short-circuited TiN(111)/Al0.67Sc0.33N(0001)/TiN(111) capacitor with a wurtzite film and Ti-terminated electrodes, 8 cation planes thick, ordered alloy with zigzag chains of the rarer cation, rock-salt TiN strained to fit the film, abrupt single-domain model, polarized from bottom to top, with one N moved from the film's outermost layer into the electrode at the bottom interface, one per 55 Å², neutral cell, planes counted from the interface that the polarization points away from by r²SCAN+rVV10 (remark: not checked against measurements; the electrode is strained by up to 5.6%) → mean cation Bader charge in cation plane 1 1.80 e, mean cation Bader charge in cation plane 2 2.22 e, mean cation Bader charge in cation plane 3 2.23 e, mean cation Bader charge in cation plane 4 2.23 e, mean cation Bader charge in cation plane 5 2.23 e, mean cation Bader charge in cation plane 6 2.23 e